r2SCAN+rVV10 run on t-HfO2 (P42/nmc), in-plane cell vectors of the polar phase's (101) plane scaled by +3% biaxial strain, own orientation of lowest energy (remark: the tetragonal cell is distorted, and is tetragonal only on average) finished: Q_Bader(Hf), mean = 2.73 e, Q_Bader(O), mean = -1.37 e